| crystal | system | method | remark | formation energy of the added H (relative to H2 at 0 K, uncorrected) [eV] |
|---|---|---|---|---|
| wurtzite Al0.67Sc0.33N(0001) film sandwiched between Ti-terminated TiN(111) electrodes under short-circuit conditions | 8 cation planes thick, ordered alloy with zigzag chains of the rarer cation, rock-salt TiN strained to fit the film, abrupt single-domain model, polarized from bottom to top, with one added H atom in the layer of cation plane 5 from the bottom, one per 55 Å², neutral cell | PBEsol on r2SCAN+rVV10 geometries | not checked against measurements; the electrode is strained by up to 5.6% | 1.13 |